Computed values

Formula & Symmetry & System & Functional & E_vac − E_CBM [eV] \\
\hline
rhombohedral ordered Cd0.5Hg0.5S(11-20) slab & R3m & 8.4 Å film & DFT-PBE & 4.68 \\
trigonal AlB3N4(11-20) slab & P3m1 & 6.8 Å film & DFT-PBE & 3.12 \\